{"formula": "amorphous indium gallium zinc oxide with an atomic ratio of In:Ga:Zn = 4:2:3", "case": "O atom (bonded to 4 In at 2.08 to 2.24 Å), quenched structure 5, no defects", "xc": "HSE06 on r2SCAN geometries", "remark": "such values missed their lab check; a learned potential made the glass", "¹⁷O quadrupolar coupling constant C_Q [MHz]": 2.15}